Simulation summary

Co3Fe in Pm-3m; revPBE; density of states within about 0.2 eV of the Fermi level 1.010 states/eV per atom; mean Fermi velocity 3.206 10⁵ m/s; spin polarisation near the Fermi level -70.45 %; largest spin moment on one atom 2.630 μB
TaZrS3Te in P3m1, at 0.5 GPa; PBE; density of states within about 0.2 eV of the Fermi level 0.553 states/eV per atom
PdPtNi2 in R-3m; r2SCAN+rVV10; density of states within about 0.2 eV of the Fermi level 0.633 states/eV per atom; mean Fermi velocity 4.880 10⁵ m/s; spin polarisation near the Fermi level -51.27 %; largest spin moment on one atom 0.962 μB
diamond-cubic Ge in Fd-3m; AM05; density of states within about 0.2 eV of the Fermi level 0.016 states/eV per atom
CaCu5-type LaCu5 in P6/mmm; PBEsol; density of states within about 0.2 eV of the Fermi level 0.659 states/eV per atom
TiNbAl6 in Cmmm; LDA (VWN); density of states within about 0.2 eV of the Fermi level 0.325 states/eV per atom
orthorhombic tungsten diphosphide, -2.4% biaxial strain in the (001) plane; PBE; density of states within about 0.2 eV of the Fermi level 0.165 states/eV per atom; energy relative to the unstrained cell 22.24 meV/atom; mean in-plane stress, positive in tension -10.16 GPa
Bi2RuFeO6 in Pmm2, +1% biaxial strain in the (100) plane; LDA (remark: doubtful); density of states within about 0.2 eV of the Fermi level 0.455 states/eV per atom; spin polarisation near the Fermi level -48.94 %; largest spin moment on one atom 3.507 μB
BaZnGeSb$_2$ in P$\bar{6}$m2; PBEsol; density of states within about 0.2 eV of the Fermi level 0.182 states/eV per atom
TaNbCN in Pm, +3% uniaxial strain along [100], other dimensions held; LDA; density of states within about 0.2 eV of the Fermi level 0.575 states/eV per atom
MoSbI in P$\bar{6}$m2; r²SCAN; density of states within about 0.2 eV of the Fermi level 1.046 states/eV per atom
Ir in Im-3m; AM05; density of states within about 0.2 eV of the Fermi level 1.795 states/eV per atom; mean Fermi velocity 3.788 10⁵ m/s; spin polarisation near the Fermi level -13.88 %; largest spin moment on one atom 0.522 μB
Sc$_3$NTe$_3$ in P$\bar{6}$2m; r²SCAN; density of states within about 0.2 eV of the Fermi level 0.048 states/eV per atom
TiVCN in P4/mmm, +3% uniaxial strain along [001]; LDA; density of states within about 0.2 eV of the Fermi level 0.549 states/eV per atom; mean Fermi velocity 4.726 10⁵ m/s
WZr$_3$Si$_4$ in Pm; r²SCAN; density of states within about 0.2 eV of the Fermi level 0.466 states/eV per atom
CuZn$_2$GaSe$_4$ in R3m, -1% biaxial strain in the (0001) plane; PBEsol; density of states within about 0.2 eV of the Fermi level 0.206 states/eV per atom; energy relative to the unstrained cell 1.745 meV/atom; mean in-plane stress, positive in tension -1.244 GPa